{"formula": "α-cristobalite SiO2(101) with 4.9 single silanols per nm²", "case": "O atom (in a molecule with no bond to the surface; bonded to C; one of 6 alike) of intact adsorbed dicobalt hexacarbonyl tert-butylacetylene, coverage 0.61 per nm²", "xc": "PBEsol ΔSCF on r2SCAN+rVV10 geometries", "remark": "its lab check passed, but had no case like this", "O 1s binding energy (referenced to the vacuum level of the adsorbate-free surface, calibrated to one measured line) [eV]": 539.12, "O 1s binding energy shift relative to the substrate peak [eV]": 1.18}
{"formula": "bare m-HfO2(-111) surface", "case": "surface O atom (bonded to 2 Hf, and to Ti of the adsorbate; level with the adsorbate-free surface's top heavy atom; one of 2 alike) beside the adsorbed product of the step TiCl3* → TiCl2* + Cl* (earlier: TiCl4 dissociates at its bond to Cl), coverage = 0.76/nm2", "xc": "r2SCAN ΔSCF on r2SCAN+rVV10 geometries", "remark": "its lab check passed, but had no case like this; the product may have lower forms", "O 1s binding energy (referenced to the vacuum level of the adsorbate-free surface, calibrated to one measured line) [eV]": 536.19, "O 1s binding energy shift relative to the substrate peak [eV]": 0.70, "initial-state O 1s chemical shift referenced to the substrate signal [eV]": 0.83, "ΔBE_final(O 1s) vs. substrate peak [eV]": -0.13}